Simulation summary

* IrO$_{2}$ [P4$_{2}$/mnm, #136], rutile structure, uniaxial tensile stress along [001]: r2SCAN (remark: run without spin, though a magnetic state lies lower at the highest stress) transverse strain (along [100], at 1% tensile strain) -0.3 %, transverse strain (along [100], at 2.5% tensile strain) -0.8 %, transverse strain (along [100], at 5% tensile strain) -1.4 %, transverse strain (along [100], at 7.5% tensile strain) -2.0 %, transverse strain (along [100], at 10% tensile strain) -2.4 %, transverse strain (along [100], at 12.5% tensile strain) -2.8 %
* MoP [P$\bar{6}$m2, #187], WC-type crystal, [0001] tensile test, cell otherwise free to relax: r2SCAN transverse strain (along [2-1-10], at 15% tensile strain) -4.9 %
* W [Im$\bar{3}$m, #229], ordered alloy with Re substituting for 1 of 16 W atoms, neutral W$_{15}$Re supercell, space group Pm-3m, uniaxial tension along [100], transverse stresses relaxed: r2SCAN transverse strain (perpendicular to the load and to [010], at 1% tensile strain) -0.3 %, transverse strain (perpendicular to the load and to [010], at 2.5% tensile strain) -0.7 %, transverse strain (perpendicular to the load and to [010], at 5% tensile strain) -1.3 %, transverse strain (perpendicular to the load and to [010], at 7.5% tensile strain) -2.0 %, transverse strain (perpendicular to the load and to [010], at 10% tensile strain) -2.8 %, transverse strain (perpendicular to the load and to [010], at 12.5% tensile strain) -3.6 %
* ZnO [P6$_{3}$mc, #186], wurtzite, uniaxial compression along [2$\bar{1}$$\bar{1}$0], all other stress components relaxed: r2SCAN (remark: past the first instability in r2SCAN) transverse strain (perpendicular to the load and to [0001], at 26% compressive strain) 9.2 %, transverse strain (perpendicular to the load and to [0001], at 28% compressive strain) 9.7 %, transverse strain (perpendicular to the load and to [0001], at 30% compressive strain) 10.4 %